DFT results

compound & theory & result \\
\hline
Sn (101)/Bi (0001) stack, fit 2 & r2SCAN+rVV10 & interfacial work of separation 0.570 J/m2; d$_{min}$ (film–substrate) 3.09 Å; work function difference (film minus the substrate) -0.0754 eV \\
Mo$_{5}$Si$_{3}$ (110)/ScB$_{2}$ (10$\bar{1}$1) stack & r2SCAN+rVV10 & interfacial work of separation 3.80 J/m2; d$_{min}$ (film–substrate) 2.12 Å; work function difference (film minus the substrate) 0.804 eV \\
AuSn (10$\bar{1}$1)/Be (10$\bar{1}$0) stack & r2SCAN+rVV10 & interfacial work of separation 2.22 J/m2; d$_{min}$ (film–substrate) 2.22 Å; work function difference (film minus the substrate) 0.141 eV \\
F-43m CdTe(110) on Fd-3m Ge(110) & r2SCAN+rVV10 & interfacial work of separation 0.892 J/m2; d$_{min}$ (film–substrate) 2.53 Å; interface dipole barrier -0.476 eV \\